Simulation summary

A Cl atom occupying a P lattice site in ordered In0.5Al0.5P [P-4m2] was studied in DD-RSH-CAM, where its nearest-neighbour distance d_NN of Cl (neighbour: Al), charge +2 equals 2.54 Å, its chlorine displacement from the lattice site in the +2 charge state equals 0.08 Å, its nearest-neighbour distance d_NN of Cl (neighbour: Al), charge 0 equals 2.34 Å and its chlorine displacement from the lattice site in the 0 charge state equals 1.00 Å.